DFT results

Task: estimate the evGW@r²SCAN result for In3AlSbP3 in Pmm2.
Answer: computed band gap 1.3 eV